Calculated properties

α-cristobalite SiO2(101) with a single-silanol density of 4.9 nm⁻², band of the bend of OH bonded to Si (the higher in wavenumber of 2 such; one mode per cell) at the reacting site after the step O-HfBr3* + NH3 → O-HfBr2(NH2)* + HBr (earlier: HfBr4 binds at O-H and loses Br as HBr), 1.6 nm² cell
functional: r²SCAN+rVV10
remark: not checked against measurements; the product may have lower forms
integrated IR absorption intensity per cell, polarised along the surface normal: 19 km/mol

CH3OH* dissociation into CH3* and OH* on Rh(111) with 3.0 preadsorbed CH2CHCH2 per nm², 1.01 nm² cell
functional: harmonic transition-state theory on RPBE//rev-vdW-DF2
remark: a lower path, on which other bonds change too, may exist
log10 of the reverse reaction rate per site in s⁻¹ at unit coverages and 300 °C: -3.8
common logarithm of the reaction probability per surface collision from the gas phase at 300 °C, layer blocking not included: -25.6

wurtzite GaN in P63mc, Cd on Ga's site next to Si on Ga's site, charge 0, atom: Si with 4 N at 1.73 to 1.79 Å, part of the defect
functional: HSE06 ΔSCF on r²SCAN geometries
remark: such values missed their lab check; the frozen core may make Si's shifts 10 to 20% too large
Si 2p XPS chemical shift vs. Si on the Ga site (q = +1): -0.54 eV

monoclinic hafnium dioxide, hafnium-site niobium complexed with hafnium-site yttrium, in its lowest form at each charge
functional: DD-r²SCAN
remark: the supercell may bias an open shell's anisotropy; not checked against measurements
lowest diagonal component of the elastic dipole tensor in its principal axes, for charge state +1 and a Fermi level at the valence band edge (positive if it swells the crystal): 2.4 eV
P2 (principal elastic dipole components ordered P1 ≤ P2 ≤ P3, positive = expansive), q = +1, EF = E_VBM: 4.9 eV
maximum eigenvalue of the elastic dipole tensor Pij for q = +1 and EF = E_VBM (positive = expansive): 6.9 eV

hydroxylated ZnO(10-10) surface of wurtzite with 3.0 terminal OH, 3.0 bridging OH and 3.0 H2O molecules per nm², C atom (in C2H6Ga; bonded to 3 H and Ga; one of 2 alike) of the adsorbed product of the step O-H* + GaMe3 → O-GaMe2* + CH4, coverage 0.75 per nm²
functional: HSE06 ΔSCF on r²SCAN+rVV10 geometries
remark: its lab check passed, but had no case like this; the product may have lower forms
binding energy Eb of the carbon 1s level with respect to the vacuum level of the surface without adsorbates (calibrated to one measured line): 288.58 eV

monoclinic zirconium oxide, zirconium-site lanthanum complexed with the oxygen vacancy, charge -2, spin 1/2, on the O site with 3 Zr at a mean 2.09 Å, about C1 symmetry, nucleus: O with 4 Zr at 2.15 to 2.25 Å, 2.2 Å from the atom with the most spin
functional: PBEsol on HSE06 geometries
¹⁷O isotropic hyperfine coupling constant: 0.92 MHz
electron–nuclear dipolar coupling constant T for ¹⁷O (A∥ = A_iso + 2T): -3.78 MHz
CQ(¹⁷O): 0.24 MHz
spin-up minus spin-down electron count in the atom's Voronoi cell: 0.046 electrons

parallel-plate capacitor of wurtzite-type Al0.67Sc0.33N(0001) with both Nb(111) plates grounded, 8 cation planes thick, ordered alloy with zigzag chains of the rarer cation, bcc Nb strained to fit the film, abrupt single-domain model
functional: r²SCAN+rVV10
remark: not checked against measurements; the electrode is strained by up to 5.3%
out-of-plane polarisation at the film centre normalised to the bulk value: 100 %

GaAs(110), with one OH on each top Ga and one H on each top As, band of the Ga-O stretch of O bonded to Ga and Si (mixed with the Si-O stretch of O bonded to Ga and Si; one mode per cell) at the reacting site after the step O-H* + SiMe3(NMe2) → O-SiMe3* + HNMe2, 1.4 nm² cell
functional: DFT-PBEsol
remark: not checked against measurements; the product may have lower forms
integrated IR absorption intensity per cell, polarised along the surface normal: 0.5 km/mol

pristine CoSi2(111) slab with Si-Co-Si trilayer termination after O adsorption at 24.6 per nm², removal of one surface atom as SiO(g), 1.10 nm² cell
functional: rev-vdW-DF2//r²SCAN+rVV10
remark: not checked against measurements; a rebuilt layer, which a real surface needn't reach; an upper bound; the slab may be too thin
ΔE_rem (minimum over sites found, any ligands supplied by the surface): 4.91 eV

cubic yttrium(III) oxide in No. 206, yttrium-site calcium complexed with oxygen-site nitrogen, charge -1, spin 1/2, on the Y site with 6 O at a mean 2.28 Å, about C1 symmetry, nucleus: Ca with 5 O at 2.29 to 2.41 Å and 1 N at 2.51 Å, part of the defect, 2.51 Å from the atom with the most spin
functional: hybrid DFT (HSE06)
remark: the isotropic part lacks core polarization
⁴³Ca Fermi contact coupling: -11.7 MHz
anisotropic ⁴³Ca hyperfine constant b (A∥ = a + 2b): -3.26 MHz

NH2 adsorbed on the (111) surface of Ir precovered with 2.5 Me-amd per nm², 1.61 nm² cell, Me-amd: N,N'-dimethylacetamidinate
functional: optB88-vdW//rev-vdW-DF2
remark: the same calculation in rev-vdW-DF2 missed its lab check on clean surfaces; the clean surface's cell may differ in width
ΔE_ads relative to the clean surface (positive = weaker adsorption): 0.30 eV

a-InZnO (In:Zn = 1:2), Zn atom (bonded to 4 O; 3.04 Å from the defect) at an O vacancy holding two H (charge 0; as two H on metals; the missing O was bonded to 1 In and 3 Zn; nearest metals Zn at 1.8 Å, In at 1.8 Å, Zn at 2.2 Å, Zn at 2.7 Å and In at 3.2 Å)
functional: DFT (r2SCAN)
remark: such values missed their lab check; a learned potential made the glass
C_Q (e²qQ/h) of ⁶⁷Zn: 23.3 MHz
asymmetry parameter η of the electric field gradient tensor: 0.83

gas-phase dissociative ionization e⁻ + SbMe2(tBu) → SbMe(tBu)⁺ + CH3 + 2 e⁻
functional: r²SCAN-D4//ωB97X-D3(BJ)
remark: not checked against measurements
thermodynamic threshold energy at 0 K: 9.50 eV

atomic O adsorbed on Ru/Si-terminated CsCl-type RuSi(110) precovered with 10.3 O per nm², 0.97 nm² cell
functional: rev-vdW-DF2
remark: this method missed its lab check on clean surfaces; the surface itself rearranges; the layer rearranges into a lower form than its reference; may include a further rebuilding of the surface
ΔE_form (ref. H2O(g) and H2(g)): -0.48 eV
ΔE_ads relative to the clean surface (positive = weaker adsorption): -0.25 eV

solution-phase equilibrium [Pt(NO3)(H2O)3]⁺ ⇄ [Pt(NO3)(OH)(H2O)2] + H⁺ (solvent: water), ligand, in any protonation state: nitrate
functional: PBE0-D3(BJ)/SMD//B3LYP-D4 with no outer waters and a literature proton hydration energy
remark: the same calculation in ωB97M-V/SMD missed its lab check; the method's mean absolute error on like measurements is 4.1 log units
acidity constant pK_a at 25 °C: 0.5

gaseous Mo(CO)5(NMe3)⁺, doublet, cation of: pentacarbonyl(trimethylamine)molybdenum
functional: ωB97X-D3(BJ)
stockholder (Hirshfeld) charge on Mo: 0.33 e
Hirshfeld q_min(CO ligand): 0.06 e
most positive stockholder (Hirshfeld) charge on a single carbon monoxide ligand: 0.07 e
Hirshfeld partial charge on NMe3: 0.33 e
integrated spin density on the Mo atom (Hirshfeld partitioning): 0.69
Hirshfeld spin population per carbonyl ligand (minimum value): 0.05